At the rev-vdW-DF2 level, N(CH3)2 adlayer on the Mo(110) surface (1.12 nm² cell) shows a work function of the adsorbate-covered surface at 3.6 per nm² of 3.21 eV, an average Bader charge per adsorbate at a coverage of 3.6 nm⁻² of -0.57 e, a work function of the adsorbate-covered surface at 4.5 per nm² of 3.07 eV, an average Bader charge per adsorbate at a coverage of 4.5 nm⁻² of -0.57 e, a work function of the adsorbate-covered surface at 5.3 per nm² of 3.00 eV and an average Bader charge per adsorbate at a coverage of 5.3 nm⁻² of -0.55 e. According to r2SCAN+rVV10, single Au atom on freestanding graphene with a V3 defect (where it lands, in a periodic sheet of 69 atoms) has a work function on the adatom side of the sheet of 4.36 eV. At the PBEsol on rescaled r2SCAN geometries level, a freestanding 0.64 nm (100) film of TiN [Fm-3m, cubic] (3 atomic layers, with 5.6 N atoms/nm² adsorbed in an ordered layer on the top face) (remark: this method missed its lab check on elements' work functions) shows an electron work function W, mean of the top and bottom sides of 3.82 eV. According to PBEsol on rescaled r2SCAN geometries, a freestanding 3.13 nm (001) film of MoSi2 [I4/mmm, tetragonal] (24 atomic layers, both faces Si-terminated and cut 1.29 Å above the next Mo layer) (remark: this method missed its lab check on elements' work functions) has an electron work function of 4.50 eV.